Q: What does HSE06 on r2SCAN geometries give for an O atom (bonded to 1 Ga and 2 Zn; 2.72 Å from the defect) at interstitial H (charge -1; as H on metal; nearest metals Zn at 1.8 Å, Ga at 1.8 Å, In at 2.1 Å, In at 2.7 Å and Zn at 3.1 Å) in amorphous-phase InGaZnO4 (remark: such values missed their lab check; a learned potential made the glass; usually not the lowest form at this charge; the sign means little, as η is near 1)?
A: The oxygen-17 quadrupolar coupling C_Q is 4.48 MHz.

Task: estimate the HSE06 on r2SCAN geometries result for an O atom (bonded to 4 Zn; to 1 In and 3 Zn without the defect; 3.00 Å from the defect) at an O vacancy holding one H (charge -1; as H on metal; the missing O was bonded to 1 Ga and 3 Zn; nearest metals Ga at 1.7 Å, Zn at 2.0 Å, Zn at 2.5 Å, Zn at 2.6 Å and Zn at 3.3 Å) in amorphous oxide with a metal composition of In:Ga:Zn = 1:1:4 (remark: such values missed their lab check; a learned potential made the glass; it may ionize in a larger cell; metals trap two of the electrons, and in HSE06 such forms are almost never as stable as charge +1; includes a lasting rearrangement of the glass).
Answer: oxygen-17 quadrupolar coupling C_Q 3.38 MHz